Calculated properties

Ge2 Pt3 in Cmcm by r2SCAN-L => near-Fermi-level density of states (DOS, window half-width ≈ 0.4 eV) 0.381 states/eV per atom
Ba1 Pd2 Zn2 in Fmmm by hybrid DFT (HSE06) => near-Fermi-level density of states (DOS, window half-width ≈ 0.4 eV) 0.290 states/eV per atom
Au2 Mn1 in I4/mmm by DFT (r2SCAN) => near-Fermi-level density of states (DOS, window half-width ≈ 0.4 eV) 0.316 states/eV per atom, spin polarization near E_F -13.39 %, maximum atom-resolved spin moment 4.229 Bohr magnetons; vs expt.: ordered moment = 3.04 μB (tetragonal, for Mn, 290 K)
CoNi3Ga4Ge4 in I-42m, -1.2% uniaxial strain along [110] by hybrid DFT (HSE06) => near-Fermi-level density of states (DOS, window half-width ≈ 0.4 eV) 0.306 states/eV per atom, strain energy E_s 0.976 meV/atom, axial stress under uniaxial loading (tensile positive) -1.936 GPa
As1 La3 P1 Se1 in C2/c by DFT (PBEsol) => near-Fermi-level density of states (DOS, window half-width ≈ 0.4 eV) 0.343 states/eV per atom, highest Gamma-point phonon wavenumber of the calculated cell 241.8 1/cm, mixing enthalpy with respect to Immm La3As2Se and Immm La3P2Se 1.551 meV/atom
Pb1 Si1 Sn2 in I-42d by DFT (PBEsol) => near-Fermi-level density of states (DOS, window half-width ≈ 0.4 eV) 0.127 states/eV per atom, Hill shear modulus 22.70 GPa, Young's modulus (Voigt–Reuss–Hill average) 58.32 GPa, elastic stiffness constant C11 66.64 GPa, elastic stiffness constant C12 33.58 GPa, elastic stiffness constant C13 34.76 GPa
Ni5 V1 in P-1 by DFT (LDA) => near-Fermi-level density of states (DOS, window half-width ≈ 0.4 eV) 1.126 states/eV per atom
Si2Ge3C in Imm2 by optB88-vdW => near-Fermi-level density of states (DOS, window half-width ≈ 0.4 eV) 0.048 states/eV per atom
S4 Sc3 Y1 in Pm-3m by DFT (PBEsol) => near-Fermi-level density of states (DOS, window half-width ≈ 0.4 eV) 0.507 states/eV per atom, highest Gamma-point phonon wavenumber of the calculated cell 370.6 1/cm, mixing enthalpy with respect to Fm-3m YS and Fm-3m ScS 33.12 meV/atom
C1 N5 Ta6 in P-6m2 by r2SCAN+SOC => near-Fermi-level density of states (DOS, window half-width ≈ 0.4 eV) 0.257 states/eV per atom
Ge1 In1 Sn4 Te6 in C2/m by DFT (PBEsol) => near-Fermi-level density of states (DOS, window half-width ≈ 0.4 eV) 0.260 states/eV per atom, Hill shear modulus 25.62 GPa, Young's modulus (Voigt–Reuss–Hill average) 65.19 GPa, highest Gamma-point phonon wavenumber of the calculated cell 138.3 1/cm, VRH Poisson's ratio 0.272, polycrystalline longitudinal sound velocity 3.514 km s⁻¹
BaPdGe3 in Fmm2 by DFT (PBEsol) => near-Fermi-level density of states (DOS, window half-width ≈ 0.4 eV) 0.341 states/eV per atom, highest Gamma-point phonon wavenumber of the calculated cell 218.6 1/cm
Zr6C in P-31m by BEEF-vdW => near-Fermi-level density of states (DOS, window half-width ≈ 0.4 eV) 1.044 states/eV per atom
Cr2 Mn1 Mo3 V6 in Cmmm by DFT (PBEsol) => near-Fermi-level density of states (DOS, window half-width ≈ 0.4 eV) 0.763 states/eV per atom
MgZnZr6O2 in Fm-3m by r2SCAN+rVV10 => near-Fermi-level density of states (DOS, window half-width ≈ 0.4 eV) 0.889 states/eV per atom
LaRh in P21/m by DFT (r2SCAN) => near-Fermi-level density of states (DOS, window half-width ≈ 0.4 eV) 0.460 states/eV per atom
TaMoS4 in P1 by HSE06+D3(BJ) => near-Fermi-level density of states (DOS, window half-width ≈ 0.4 eV) 0.312 states/eV per atom
Fe1 Nb3 Ti2 in R-3m by DFT (r2SCAN) => near-Fermi-level density of states (DOS, window half-width ≈ 0.4 eV) 0.803 states/eV per atom, highest Gamma-point phonon wavenumber of the calculated cell 334.1 1/cm
Ag5 Cd1 Hf6 in Cmm2 by r2SCAN+rVV10 => near-Fermi-level density of states (DOS, window half-width ≈ 0.4 eV) 0.447 states/eV per atom
PtPbSeTe in Amm2 by r2SCAN+rVV10 => near-Fermi-level density of states (DOS, window half-width ≈ 0.4 eV) 0.473 states/eV per atom, highest Gamma-point phonon wavenumber of the calculated cell 207.7 1/cm
Ga1 La1 in P2_1/m by DFT (LDA) => near-Fermi-level density of states (DOS, window half-width ≈ 0.4 eV) 1.024 states/eV per atom
ordered Ba0.5Sr1.5CoPdN in Fmmm by DFT (r2SCAN) => near-Fermi-level density of states (DOS, window half-width ≈ 0.4 eV) 0.423 states/eV per atom, highest Gamma-point phonon wavenumber of the calculated cell 838.4 1/cm
ordered ReS1.2Se0.8 in Cm by r2SCAN+D3(BJ) => near-Fermi-level density of states (DOS, window half-width ≈ 0.4 eV) 0.343 states/eV per atom
ordered Sn0.4375Si0.5625 in R3m, lattice parameters set to Ge7Si9 values by hybrid DFT (HSE06) => near-Fermi-level density of states (DOS, window half-width ≈ 0.4 eV) 0.118 states/eV per atom
V3SnC2 in P63/mmc by r2SCAN+rVV10 => near-Fermi-level density of states (DOS, window half-width ≈ 0.4 eV) 0.795 states/eV per atom
Cu2 O4 Si1 in I-42d by DFT (PBEsol) => near-Fermi-level density of states (DOS, window half-width ≈ 0.4 eV) 0.811 states/eV per atom, spin polarization near E_F -27.68 %, maximum atom-resolved spin moment 0.401 Bohr magnetons
Pb2PtSeS2 in C2/c by AM05 => near-Fermi-level density of states (DOS, window half-width ≈ 0.4 eV) 0.335 states/eV per atom
Ir1 Nb3 in Pm-3n by DFT (PBEsol) => near-Fermi-level density of states (DOS, window half-width ≈ 0.4 eV) 0.763 states/eV per atom
Pt3 Se10 Sn1 Zr1 in P3m1, pressure: 3 GPa by rVV10 => near-Fermi-level density of states (DOS, window half-width ≈ 0.4 eV) 0.225 states/eV per atom
Al1 Co1 in R-3m by DFT (r2SCAN) => near-Fermi-level density of states (DOS, window half-width ≈ 0.4 eV) 0.452 states/eV per atom, Hill shear modulus 140.7 GPa, Young's modulus (Voigt–Reuss–Hill average) 341.8 GPa, elastic stiffness constant C11 399.9 GPa, elastic stiffness constant C12 107.5 GPa, elastic stiffness constant C13 90.58 GPa; vs expt.: Al1 Co1 (Pm-3m): Young's modulus = 300 GPa
Co4 Pd1 in C2/m by DFT (r2SCAN) => near-Fermi-level density of states (DOS, window half-width ≈ 0.4 eV) 0.807 states/eV per atom, spin polarization near E_F -67.29 %, maximum atom-resolved spin moment 2.061 Bohr magnetons
TaNb3V4Al4 in Pmm2, +0.5% biaxial strain in the (001) plane by hybrid DFT (HSE06) => near-Fermi-level density of states (DOS, window half-width ≈ 0.4 eV) 0.592 states/eV per atom, strain energy E_s 0.860 meV/atom, ⟨σ_∥⟩ (tension positive) 1.604 GPa